compound	system	method	remark	core-level Ge 3d5/2 binding energy (from the vacuum level of the adsorbate-free surface, calibrated to one measured line) [eV]	core-level Ge 3d5/2 binding-energy shift (relative to the substrate's own line) [eV]
clean Ge(100)-p(2×2) with buckled dimers	surface Ge atom (bonded to 3 Ge, and to N of the adsorbate; 0.4 Å below the adsorbate-free surface's top heavy atom) beside the adsorbed product of the step ZrCp(NMe2)3 → Zr(C5H5)(NMe2)2* + NMe2*, coverage 0.78 per nm²	HSE06 ΔSCF on r2SCAN+rVV10 geometries	its lab check passed, but had no case like this; a 3p hole stands in for the 3d one; the product may have lower forms	33.81	-0.01